crystal; system; method; remark; harmonic wavenumber (intensity-weighted mean) [cm-1]
OH-terminated α-cristobalite SiO2(101) with 4.9 single Si-OH groups per nm²; "band of the bend of CH bonded to two C and Hf (mixed with the C-C stretch of CH bonded to two C and Hf; the 4th highest in wavenumber of 6 such; 4 modes per cell) at the reacting site after the step O-H* + HfCp2Me2 → O-Hf(C5H5)2Me* + CH4, 1.6 nm² surface cell"; rev-vdW-DF2; "such values missed their lab check in r2SCAN+rVV10; the product may have lower forms"; 1005